| formula | symmetry | case | method | electron affinity [eV] |
|---|---|---|---|---|
| β-VAgO3 | Cm | (010)-oriented surface, top layer VAgO3, then VAgO3, from the bulk band edges | r2SCAN | 4.95 |
| KSi2P3 | C2/c | (11-1)-oriented surface, top layer 2 P, then Si and 2 P, from the bulk band edges | HSE06 | 3.27 |
| Al5Lu3O12 | Ia-3d | (100)-oriented surface, top layer half a plane of LuAl, then 2 O, from the bulk band edges | HSE06 | 1.16 |
| stannite-type SnFeAg2S4 | - | (110)-oriented surface, top layer Ag2S2, then FeSnS2, from the bulk band edges | r2SCAN | 5.08 |
| BaSi(PO4)2 | C2/m | (11-2) surface, ending in O over O and 2 O, from the bulk band edges | HSE06 | 1.50 |
| GaMg2AgS4 | I-42m | (110)-oriented surface, top layer AgGaS2, then S, from the bulk band edges | HSE06 | 3.72 |
| CsMnF4 | P4/n | (001) surface, ending in half a plane of Cs over Cs, from the bulk band edges | HSE06 | 2.19 |
| Sr5BaTe6 | C2/m | (131)-oriented surface, top layer Sr5BaTe6, then Sr5BaTe6, from the bulk band edges | HSE06 | 2.44 |
| YLaS3 | P21/m | (001)-oriented surface, top layer La, then S, from the bulk band edges | HSE06 | 3.59 |
| AlLiK2P2 | Ibam | (011)-oriented surface, top layer P, then K, from the bulk band edges | HSE06 | 1.51 |
| phenacite-type MoLi2O4 | - | (21-31)-oriented surface, top layer Li, then Li and O, from the bulk band edges | r2SCAN | 2.58 |
| CsTaB2O6 | Pmn21 | (110) surface, ending in O (out of BO2) over BO (out of BO2) and 2 O, from the bulk band edges | HSE06 | 1.84 |
| Sr2YNbO6 | P21/c | (001) surface, ending in O over 2 Sr, from the bulk band edges | HSE06 | 0.32 |
| RbInP2O7 | P21/c | (110) surface, ending in O over half a plane of Rb2O2 and Rb, from the bulk band edges | HSE06 | 1.87 |
| Zn3MgO4 | Cm | (11-1)-oriented surface, top layer Zn2O2, then MgZnO2, from the bulk band edges | r2SCAN | 4.53 |
| NbSr6O8 | Fm-3m | (111)-oriented surface, top layer half a plane of Sr, then O, from the bulk band edges | HSE06 | 1.83 |
| NaLa2OsO6 | P21/c | (11-3) surface, ending in O over 2 O, from the bulk band edges | r2SCAN | 3.32 |
| LaY7O12 | I212121 | (011) surface, ending in Y over O, from the bulk band edges | r2SCAN | 0.65 |
| K2PO3F | Pnma | (001)-oriented surface, top layer K, then 2 O, from the bulk band edges | r2SCAN | -0.10 |
| Mo3FeS4 | P-1 | (010)-oriented surface, top layer FeS, then S, from the bulk band edges | r2SCAN | 4.56 |
| BaSbSe2F | P-1 | (011)-oriented surface, top layer Ba, then Se, from the bulk band edges | HSE06 | 3.36 |
| SnSr4Se5 | I4 | (110)-oriented surface, top layer SrSe, then SrSe, SrSe and SrSe, from the bulk band edges | r2SCAN+rVV10 | 2.01 |
| lead chlorapatite (Pb5P3O12Cl) | - | (10-10)-oriented surface, top layer Pb, then 2 O, from the bulk band edges | r2SCAN | 2.22 |
| ZnMnAl4Se8 | P-4 | (100) surface, ending in 2 Se (out of 3 Se) over MnAl2, from the bulk band edges | HSE06 | 4.06 |